First-principles data

Compound; Symmetry; Method; VB1–VB2 splitting [eV]
C14H13N3O6; #4; r2SCAN+rVV10; 0.17
LaCaKH6; #174; DFT-r2SCAN; 0.18
Pd2TlSe3; #164; DFT-r2SCAN; 0.63
Ti2GeO6; #72; DFT-r2SCAN; 0.00
CsBeScSe3; Cmcm; r2SCAN+rVV10; 0.16
La2PbAt2; P-3m1; r2SCAN+rVV10; 0.00
InNaK2Cl4; #10; r2SCAN+rVV10; 2.06
Y4Si2O7S3; #141; DFT-r2SCAN; 0.00
Ti4Cd3SrO12; #204; DFT-r2SCAN; 0.00
SrZnAsO5H; #19; DFT-r2SCAN; 0.00
InScLa2O6; #14; DFT-r2SCAN; 0.06
SmPm2Rb3O6; #12; DFT-r2SCAN; 0.00
BiRb3Sb2O6; #164; DFT-r2SCAN; 1.32
BaSb2S4; #63; r2SCAN+rVV10; 0.29
LiCuIn2Se4; I-4; r2SCAN+rVV10; 0.00
Ba2MgS2Cl2; I4/mmm; r2SCAN+rVV10; 0.33
Cr2AgKO7; #62; DFT-r2SCAN; 0.00
Cs2GeW3O12; C2; DFT-r2SCAN; 0.04
TaGaCa2O6; #12; DFT-r2SCAN; 0.14
RhLiRb2Cl6; #164; r2SCAN+rVV10; 0.00
RbK2PbCl5; Immm; r2SCAN+rVV10; 1.32
LaBS3; #33; DFT-r2SCAN; 0.00
Bi2NdTl3S6; #12; r2SCAN+rVV10; 0.61
NbBiSrBaO6; #16; DFT-r2SCAN; 0.00
LaLuCu2O2S2; P4mm; DFT-r2SCAN; 0.00
Cu2GaAlS4; I-4; DFT-r2SCAN; 0.09
C4H6N11NaO2; #15; r2SCAN+rVV10; 0.69
WHoO4Cl; #12; DFT-r2SCAN; 0.24
ZnSr3Si2; #14; DFT-r2SCAN; 0.00
TlTaWO6; Ima2; DFT-r2SCAN; 0.00
GaBa2AsTe5; #36; r2SCAN+rVV10; 0.24
AcGaP2O8; #147; DFT-r2SCAN; 0.00